Computed values

Sc6Ag5Bi (Immm) by r2SCAN → CIELAB lightness L* 70, redness (a*) 1, color parameter b* 2, chroma (C*_ab) 2
Li2Cd2TeO6 (C2/m, No. 12) by r2SCAN → avg. Bader vol. (Li) 3.5 Å^3, avg. Bader vol. (Cd) 15.0 Å^3, avg. Bader vol. (Te) 8.5 Å^3, avg. Bader vol. (O) 15.5 Å^3
Na2CeMnS4 (sodium cerium manganese sulfide) (Imma, No. 74) by r2SCAN → average volume per atom 21 A^3/atom
ThSn2O6 (C2/m) by r2SCAN → formation energy from the elements -2.6 eV/atom
Bi2O2(SO3) (P1, No. 1) by r2SCAN → avg. Bader vol. (Bi) 19.1 Å^3, avg. Bader vol. (S) 9.0 Å^3, avg. Bader vol. (O) 13.8 Å^3
intermetallic SrTiPt2Zn (I-4m2, No. 119) by r2SCAN → ε_2^inter(3 eV) 15, ε_2^inter(5 eV) 7.4
NbW6Mo (P4/mmm) by r2SCAN → bulk modulus B_0 295 GPa
PaRuPt2 (P4/mmm) by r2SCAN → reflectance dip wavelength 600 nm, reflectance at the dip 46 %
YSc3As4 (yttrium scandium arsenide) (Cmmm, No. 65) by r2SCAN → Y 4d projected DOS at the Fermi level (states/eV per Y atom) 0.12, Sc 3d projected DOS at the Fermi level (states/eV per Sc atom) 0.13, As 4s projected DOS at the Fermi level (states/eV per As atom) 0.00, As 4p projected DOS at the Fermi level (states/eV per As atom) 0.075
intermetallic Y2PdCu2 (C2/m, No. 12) by r2SCAN → maximum ρλ over the transport axes 19.0 ×10⁻¹⁶ Ω m²
Rb4MnBr6 (rubidium manganese bromide) (R-3c, No. 167) by r2SCAN+U+rVV10 → CBM effective mass 0.39 mₑ
C8H23AgN2O5 (P-1, No. 2) by r2SCAN+rVV10 → energy above hull (E_hull) 72 meV/atom, atomization energy per atom 4.13 eV/atom, crystallographic density D_x 1.76 g/cc
intermetallic NbFeNi (Imma, No. 74) by r2SCAN → maximum ρλ over the transport axes 13.7 ×10⁻¹⁶ Ω m²
ScMn4Si2 (Cmmm) by r2SCAN → average volume per atom 15 A^3/atom
Nb2Ir2InSb (niobium iridium indium antimonide) (I-42d, No. 122) by r2SCAN + SOC → VB spin splitting 0.00 meV, α (VB spin splitting) 0.05 eV Å, spin splitting Δ_CB 0.00 meV
RuRh5B4 (ruthenium rhodium boride) (C2/m, No. 12) by r2SCAN → average volume per atom 11 A^3/atom